Crystal	Symmetry	Case	Method	Remark	top zone-centre optical mode [1/cm]
cubic ScPdSn	F-43m, No. 216	-	DFT-PBEsol	without LO-TO splitting	210
rhombohedral ScAl<sub>2</sub>CNO	R-3m, No. 166	-3% axial strain in the [11-20] direction	SevenNet-l3i5+D3(BJ) (machine-learned potential)	without LO-TO splitting	762
trigonal BaIrPdO<sub>6</sub>	P312, No. 149	-	DFT-r2SCAN	without LO-TO splitting	694
orthorhombic CuAuIn	Imma, No. 74	-	PET-OMat-S (machine-learned potential)	without LO-TO splitting	209
monoclinic Ba<sub>2</sub>SiS<sub>4</sub>	P2<sub>1</sub>/m, No. 11	same cell size and shape as Sr<sub>2</sub>SiS<sub>4</sub>	DFT-PBEsol	without LO-TO splitting	550
ordered Ba₀.₅Sr₀.₅HfO₃	Imm2	-	DFT-HSE06	without LO-TO splitting	821
tetragonal ScTiInAl	I4/mmm, No. 139	-	DFT-HSE06	without LO-TO splitting	302
orthorhombic Ti<sub>3</sub>Zn<sub>2</sub>Cd	Cmmm, No. 65	same cell size and shape as Ti<sub>3</sub>Zn<sub>2</sub>Ga	DFT-PBEsol	without LO-TO splitting	283